Calculations on the recoil ejection of O from the surface of clean Ru(10-10) surface after addition of 8.7 O/nm² (PKA: outermost O with 3 O–Ru bonds to the surface, E_PKA = 6.022 eV, direction: outward normal, cell: 0.92 nm², temperature: 0 K, one trajectory) with r2SCAN molecular dynamics yield a greatest force pulling the O back of 4.67 eV/Å, a rise of the O at the greatest force of 0.71 Å, an angle of its flight from the normal (as the O comes clear) of 49 degrees, a kinetic energy of its lateral motion (as the O comes clear) of 0.36 eV, a kinetic energy of the slab (as the O comes clear) of 0.10 eV and a largest displacement in the slab (as the O comes clear) of 0.14 Å. With BEEF-vdW on rescaled rev-vdW-DF2 geometries, we obtain for the Rh_Ni defect 1.4 Å beneath the Al-terminated (100) surface of NiAl (remark: the same calculation in rev-vdW-DF2 missed its lab check on pure metals) a segregation energy (from the like site 4.3 Å deep, negative if this site is favored) of -0.08 eV.